First-principles data

orthorhombic YZr₂Zn [Immm] / r2SCAN / mean Bader effective charge Q_B of Y: 1.35 e / mean Bader effective charge Q_B of Zr: 0.09 e / mean Bader effective charge Q_B of Zn: -1.52 e
tetragonal HgInBr [P4/nmm] / r2SCAN+rVV10 / average volume of mercury atoms by Bader partitioning: 31.3 Å³ / average volume of indium atoms by Bader partitioning: 27.6 Å³ / average volume of bromine atoms by Bader partitioning: 32.7 Å³
monoclinic Ba₂ZnGa₂ [C2/m] / r2SCAN / σ_abs/V for a small spherical nanoparticle in water at λ = 400–700 nm: 15 μm²/μm³ / σ_abs/V for a small spherical nanoparticle in water at λ = 700–1350 nm: 6.6 μm²/μm³
monoclinic C₁₂H₁₆N₂O₄ [P2₁/c] / r2SCAN+rVV10 shifted to the HSE06 gap / static refractive index n(0): 1.73 / high-frequency relative permittivity: 2.99 / RI at 589 nm: 1.77 / birefringence Δn at long wavelengths: 0.306 / optical birefringence at 589 nm: 0.355 / Abbe value: 24